r2SCAN on r2SCAN+rVV10 geometries run on freestanding (001)-oriented ZrO2 thin film 6 cation layers thick, cut from the ferroelectric orthorhombic Pca2_1 phase, c as the polar axis, (1×2) cell, adsorbates: 2 OH⁻ (positive face) and 2 H⁺ (negative face), defects per 53 Å² cell: 1 Sr_Zr and 1 V_O, dopant site: outermost cation layer at the negative polar face (remark: the same calculation in r2SCAN+rVV10 missed its lab check) finished: segregation energy from the film's middle (negative if favorable) = -1.492 eV per Sr
PBEsol (partly with r2SCAN force constants) + T-matrix and Boltzmann transport run on 3C-silicon carbide (F-43m, no. 216), Ni(Si) center, N_defect = 1e20 cm^-3, charge state +2, free-carrier scattering omitted (remark: the same calculation in r2SCAN missed its lab check on dopants that give free carriers; the defect's scattering is probably a little low; may not be converged in the phonon mesh; from a small supercell, whose images affect the defect strongly) finished: κL (300 K, defect IFC perturbation only) = 293 W/m-K
DFT (r2SCAN) run on amorphous InGaZnO4 with a low mass density of 5.24 g cm⁻³, In atom (neighbours O at 2.11, 2.13, 2.19, 2.41 and 2.41 Å; H at 1.92 Å; nearest metal Ga at 2.97 Å; 1.92 Å from the defect) at an O vacancy holding two H (charge 0; as two H on metals; the missing O was bonded to 2 In and 2 Zn; nearest metals Zn at 2.1 Å, In at 2.2 Å, Zn at 2.6 Å, In at 3.2 Å and Ga at 3.4 Å) (remark: such values missed their lab check, which had only other elements; a learned potential made the glass; includes a lasting rearrangement of the glass; the sign means little, as η is near 1) finished: C_Q(¹¹⁵In) = 215 MHz, asymmetry parameter η of the electric field gradient tensor = 0.97
harmonic transition-state theory on rev-vdW-DF2 run on reaction of adsorbed Al(CH3)3 with adsorbed RuF5 to form adsorbed Al(CH3)3F and RuF4 on Ru(0001) (remark: this method missed its lab check on barriers; a lower path, on which other bonds change too, may exist; no saddle, as the path falls straight to the products; further bonds break past the saddle) finished: log₁₀(k1/s⁻¹), forward step, per site with θ = 1 for each adsorbed reactant, T = 200 °C = 10.1, log₁₀(k1/s⁻¹), forward step, per site with θ = 1 for each adsorbed reactant, T = 300 °C = 10.6, log₁₀(k1/s⁻¹), forward step, per site with θ = 1 for each adsorbed reactant, T = 400 °C = 10.9
transition-state theory on PBEsol with r2SCAN+rVV10's prefactor run on single Mo adatom on a pseudomorphic two-layer Nb film on Mo(110) (remark: not checked against measurements; the added element's arrangement is assumed) finished: single-path hopping rate in the most favourable direction at 25 °C = 1.8e+07 s⁻¹, single-path hopping rate in the most favourable direction at 100 °C = 1.8e+08 s⁻¹, single-path hopping rate in the most favourable direction at 250 °C = 2.5e+09 s⁻¹, single-path hopping rate in the most favourable direction at 400 °C = 1.1e+10 s⁻¹
harmonic transition-state theory on r2SCAN+rVV10//rev-vdW-DF2 run on SiN* dissociation to N* and Si* on the Al-terminated θ-CuAl2(001) surface (remark: the same calculation in rev-vdW-DF2 missed its lab check on barriers; the saddle has no imaginary mode on a rigid slab) finished: log10 k_fwd (s⁻¹) at 200 °C = 8.3, log10 k_fwd (s⁻¹) at 300 °C = 9.2, log10 k_fwd (s⁻¹) at 400 °C = 9.8, log10(k_rev/s⁻¹) at 300 °C, per site at unit coverages = 1.1
harmonic transition-state theory on r2SCAN+rVV10//rev-vdW-DF2 run on CHCCHCHCHC* → CCHCHCHC* + CH* on Ir(111) (remark: the same calculation in rev-vdW-DF2 missed its lab check on barriers) finished: log10 k_fwd (s⁻¹) at 200 °C = 2.4, log10 k_fwd (s⁻¹) at 300 °C = 4.5, log10 k_fwd (s⁻¹) at 400 °C = 5.9, log10(k_rev/s⁻¹) at 300 °C, per site at unit coverages = -2.0
r2SCAN+rVV10 run on Pt(111) whose terrace holds 3.7 F atoms per nm², etch step *PtF4 + *F → PtF5(g) (the Pt is an adatom, and takes F from the terrace), 1.07 nm² surface cell (remark: not checked against measurements; its electronic state is in doubt; other bonds change too; the open-shell product is less sure) finished: effective activation energy Ea,eff (largest uphill climb from any state to a later one, desorption included) = 4.41 eV
PBEsol on r2SCAN+rVV10 geometries run on free-standing wurtzite (P6_3mc) AlN(11-20) slab with 10 cation layers, under +2% biaxial strain, clean surfaces (remark: not checked against measurements) finished: surface energy σ (mean of both faces, relative to the equally strained crystal) = 2.3 J m-2, energy relative to the bulk wurtzite (P63mc) phase without strain = 413.3 meV per cation, energy of the equally strained crystal that it was cut from relative to the bulk wurtzite (P63mc) phase without strain = 12.9 meV per cation, abs(E_vac(top face) − E_vac(bottom face)) = 0.00 eV
r2SCAN+SOC run on Hf2PbC (P63/mmc), r2SCAN structure finished: ρλ along the a axis at constant λ = 10.3 ×10⁻¹⁶ Ω m², resistivity–mean free path product for transport along c, constant-λ approximation = 59.5 ×10⁻¹⁶ Ω m², ratio λ/⟨σ⟩ of mean free path to direction-averaged conductivity (constant λ) = 14.2 ×10⁻¹⁶ Ω m²
DFT (r2SCAN) run on tantalum (Im-3m, no. 229), triaxial tension, σ1 = σ2 = σ3 (remark: past the first instability in r2SCAN) finished: minimum Ta–Ta distance at maximum stress among atoms that are neighbors in the unstrained crystal = 3.38 angstrom, maximum Ta-Ta distance at maximum stress among pairs that are neighbors at zero strain = 3.90 angstrom
rev-vdW-DF2 run on adsorbate-free monoclinic HfO2(-111) surface, ordered monolayer of the carboxylic acid C12H24O3 (R-COOH → RCOO* + H*, R = 11-hydroxyundecyl, H* on a surface anion), coverage 4.58 molecules nm⁻², 2 per surface cell (remark: this kind of calculation missed its lab check) finished: adlayer thickness from the outermost atom of the uncoated surface to that of the adsorbates, disregarding hydrogen = 13.0 angstrom